{"compound": "KSc35As28Te14", "space_group": "P-3", "method": "r2SCAN meta-GGA", "shear modulus [GPa]": 16, "Young's modulus of elasticity [GPa]": 38}
{"compound": "Sc2IF5", "space_group": "P4/mbm", "method": "r2SCAN meta-GGA", "energy of the self-trapped hole level above the valence band maximum [eV]": 1.74, "stabilisation energy of the self-trapped hole relative to the delocalised hole [eV]": 0.62, "hole polaron migration barrier [eV]": 0.12}